DFT results

MgSiN2 (#166) was studied in GGA-PBE, where its volume equals 9 Å³ per atom.

CdHg2Te3 (P3m1) was studied in r²SCAN (remark: without LO-TO splitting), where its top optical phonon equals 145 cm⁻¹.